DFT results

## BaAu2O4 in I4_1/a, under uniaxial strain of +2.4% in the [001] direction
r2SCAN results
lowest optical phonon at the zone centre (negative if imaginary): 86.44 cm⁻¹
mean electronic relative permittivity: 5.976
long-wavelength refractive index (mean over directions): 2.445